When the reaction Ge (adatom) + Si (top layer) → Ge (top layer) + Si (adatom) (an adatom's exchange into the top layer) on 2×1 reconstruction of the clean Si(001) surface (2.36 nm² cell) is calculated with rev-vdW-DF2//r2SCAN+rVV10 (remark: not checked against measurements; a bare dimer is flat rather than buckled in some state; a structure isn't fully relaxed; its electronic state is in doubt; the path was followed in a higher electronic state), the energy barrier is 1.23 eV and the reverse activation energy is 0.69 eV.

We ran scalar-relativistic CCSD(T) on the isolated neutral V–Ir diatomic system (lowest electronic state found, relative to the separate atoms) (remark: not checked against measurements) and found that its interaction potential at an internuclear distance of 0.9 Å is 225.1 eV.

When a vacancy of Sn next to interstitial H in rutile SnO2 in P42/mnm (in its lowest form at each charge) is calculated with r²SCAN (remark: not checked against measurements), the (-2/-3) CTL above the VBM is 1.27 eV, the pressure coefficient of ε(-2/-3) − EV is 9 meV/GPa and the shift per unit pressure of the (-2/-3) trap depth measured from the conduction band edge, EC − ET is 44 meV/GPa.

We ran r²SCAN on Se_O in baddeleyite-type hafnium(IV) oxide (on the O site with 4 Hf neighbours at a mean 2.20 Å, net spin 1 μB at charge +5 and 0 μB at charge +4) (remark: it has rearranged away from the named sites; one charge is never the lowest (negative U); an unsure charge correction; one charge would lose its carrier to a band; such energies were too low in their lab check) and found that its vertical emission energy for radiative capture of an electron by the defect in charge state +5 is 4.31 eV.

When gaseous RhI(CO)2 (name: dicarbonyliodorhodium) is calculated with PBE0-D3(BJ)//ωB97X-D3(BJ) (remark: not checked against measurements; probably a little low, as the bonds to iodine come out too short), the vertical first electron affinity is 1.90 eV and the vertical electron detachment energy of the anion is 2.82 eV.

We ran scalar-relativistic r2SCAN on an isolated pair of neutral Cu and Tc atoms (lowest electronic state found, relative to the separate atoms) (remark: not checked against measurements; r2SCAN's free Tc atom has a configuration that isn't the lowest in CCSD(T)) and found that its interaction potential at an internuclear distance of 0.9 Å is 193.4 eV, its interaction potential at an internuclear distance of 1 Å is 118.9 eV, its interaction potential at an internuclear distance of 1.1 Å is 73.73 eV, its interaction potential at an internuclear distance of 1.2 Å is 45.90 eV, its interaction potential at an internuclear distance of 1.3 Å is 28.74 eV and its interaction potential at an internuclear distance of 1.4 Å is 17.83 eV.

When YAlGe in Cmcm (r2SCAN structure, axes a < c < b) is calculated with r2SCAN+SOC + Boltzmann transport with a constant mean free path (remark: the same calculation in r2SCAN missed its lab check; a component's sign depends on the scattering that is assumed; so anisotropic that a polycrystal's value can lie far from the mean), the ordinary RH at 295 K (H ∥ a, low-field limit, negative if electron-like) is 0.639 ×10⁻¹⁰ m³/C, the weak-field ordinary Hall coefficient at 295 K with the magnetic field along the b axis is 0.250 ×10⁻¹⁰ m³/C, the initial slope dρ_H/dB of the ordinary Hall resistivity at 295 K for B ∥ c (negative if electron-like) is 10.9 ×10⁻¹⁰ m³/C and the ordinary RH at 295 K (low-field limit, directional average, negative if electron-like) is 3.94 ×10⁻¹⁰ m³/C.

When a Ru atom (bonded to 10 C, and to Al of the surface) of intact adsorbed Ru(EtCp)2 on bare α-Al2O3(0001) (coverage 0.73 per nm²) is calculated with PBEsol ΔSCF on r2SCAN+rVV10 geometries (remark: its lab check passed, but had no case like this; its calibration, in a metal, may not carry over; less sure for a transition metal in a compound), the binding energy Eb of the ruthenium 3d5/2 level with respect to the vacuum level of the surface without adsorbates (calibrated to one measured line) is 286.06 eV.

When Pt5P2 in C2/c is calculated with RPBE//rev-vdW-DF2 (remark: not checked against measurements), the enthalpy of formation at 298 K from solid Pt and black phosphorus (harmonic approximation) is -0.392 eV/atom.

When the gas-phase dissociation SiH2(NMe2) → SiH2 + NMe2 is calculated with PBE0-D3(BJ)//ωB97X-D3(BJ) (remark: not checked against measurements), the 0 K bond dissociation energy is 3.07 eV.

When TiCl4 on O-terminated TiN(111), with a full O layer occupying the next N layer's sites (coverage 1.08 per nm², intact) is calculated with r2SCAN+rVV10 (remark: an idealized termination), the shortest nonbonded distance from Cl of the adsorbed species to Ti of the substrate surface is 3.86 Å and the largest adsorption-induced change in Ti-Cl bond length is 0.002 Å.

We ran DD-PBE0 on HSE06 geometries on Sb on Si's site next to interstitial Si in diamond cubic Si in Fd-3m (charge 0, spin 1/2, about Cs symmetry, nucleus: Si with 4 Si at 2.35 to 2.41 Å, 3.21 Å from the atom with the most spin, mean of 2 alike) (remark: the isotropic part lacks core polarization) and found that its ²⁹Si isotropic hyperfine coupling constant is -74.9 MHz and its axial component b of the ²⁹Si hyperfine tensor (A∥ = a + 2b) is -1.77 MHz.